AgInTi [Cmcm]
functional: r2SCAN
In 5p electron count per atom (filled states): 2.7
indium 5p band centre (filled states only, Fermi level at zero): -2.96 eV

MgPdAuIn [F-43m]
functional: r2SCAN
average volume per atom: 17.5 Å3/atom

Mo6W [I4/mmm]
functional: r2SCAN
unscreened Drude plasma energy: 8.01 eV
minimum unscreened plasma energy over polarizations: 7.95 eV
lowest plasmon frequency: 11.00 eV
solar absorptance α_s (opaque): 34 %
luminous transmittance of a 10 nm thick film: 14 %
width of the hyperbolic region: 0.00 eV

ordered FeTe0.5S1.5 [Pm]
functional: r2SCAN
average volume per atom: 19.1 Å3/atom